Computed values

Calculations on a free-standing (110) slab of tetragonal (P42/nmc) ZrO2 with 12 cation layers (indices in the a, b, c = 3.6, 3.6, 5.2 Å setting, adsorbate-free) with r2SCAN+rVV10 (remark: not checked against measurements) yield an E(parent bulk) − E(monoclinic P21/c bulk) of 60.9 meV per cation. With r2SCAN on r2SCAN+rVV10 geometries, we obtain for a free-standing cubic (P-43m) HfO2(111) slab with 5 cation layers (adsorbate density 4 H2O/44 Å² on each face) (remark: not checked against measurements) an E(parent bulk) − E(monoclinic P21/c bulk) of 176.4 meV per cation. Calculations on a free-standing (001) slab of tetragonal (P42/nmc) Hf0.5Zr0.5O2 with 6 cation layers (orientation referred to a 3.6 Å × 3.6 Å × 5.2 Å cell, cation planes alternately Hf and Zr, 2 surface O replaced 1:1 with NH per 26 Å² on each face) with r2SCAN on r2SCAN+rVV10 geometries (remark: not checked against measurements) yield an E(parent bulk) − E(monoclinic P21/c bulk) of 113.7 meV per cation.